Computed values

orthorhombic Au₂CaSi in Cmcm was studied in r2SCAN meta-GGA, where its mean interband ε2 from 800 to 2500 nm equals 31.
orthorhombic NbHfC in Pmn2₁ was studied in r2SCAN meta-GGA, where its mean interband ε2 from 800 to 2500 nm equals 25.
Within r2SCAN meta-GGA, tetragonal Y₃CSb in P4/mbm is found to have a mean interband ε2 from 800 to 2500 nm of 21.
Within r2SCAN+rVV10, monoclinic PdSbSe₃ in P2₁/m is found to have a mean interband ε2 from 800 to 2500 nm of 28.
orthorhombic ordered BaSn₀.₅Ge₀.₅ in Amm2 was studied in r2SCAN meta-GGA, where its mean interband ε2 from 800 to 2500 nm equals 9.6.
Within r2SCAN meta-GGA, La5CS4 in I4/m is found to have a mean interband ε2 from 800 to 2500 nm of 3.1.
Within r2SCAN meta-GGA, LaIr2GeAs in P4/nmm is found to have a mean interband ε2 from 800 to 2500 nm of 28.
Within r2SCAN meta-GGA, RhPt2Zn in P4/mmm is found to have a mean interband ε2 from 800 to 2500 nm of 60.